Simulation summary

r2SCAN gives ScPtSn (space group P-62m) an E_form of -1.1 eV atom⁻¹.

r2SCAN gives lithium tantalum sulfide (Li₅Ta₂S₇) (space group Cm) (no spin) an E_form of -1.3 eV atom⁻¹.

r2SCAN+rVV10 gives LiSO₃F (space group R3̄) an E_form of -1.9 eV atom⁻¹.

r2SCAN gives Sc2NiSi2 (space group P4/mbm) an E_form of -0.8 eV atom⁻¹.

r2SCAN+U predicts that Cs₂FeSiO₄ (space group Pc) has an E_form of -2.3 eV atom⁻¹.

r2SCAN gives sodium calcium copper oxide (Na₂Ca₂Cu₅O₁₀) (space group C2/m) an E_form of -1.4 eV atom⁻¹.

PBE predicts that the Ta-Cu-Al compound Ta₄Cu₅Al₃ (space group Amm2) has an E_form of -0.2 eV atom⁻¹.

r2SCAN+rVV10 gives LiNb2O5(OH) (space group P1) an E_form of -2.6 eV atom⁻¹.